r2SCAN+rVV10 predicts that RbNa2AuSi4 in Pmmn has a density of 3.67 g/cm³ and a cohesive energy of 3.42 eV/atom. r2SCAN+rVV10 predicts that bismuth sulfide in R-3c, no. 167 has a magnetic moment of 0.0 μB per atom. r2SCAN+U gives Fe2Na3O5 in P21, no. 4 a largest atomic moment of 3.45 μB, a magnetisation of 0.00 T and a lead of parallel spins over the best other order of -89 meV per magnetic atom. r2SCAN+rVV10 predicts that BiZnK in P63/mmc, no. 194 has a volume of 33 Å³ per atom.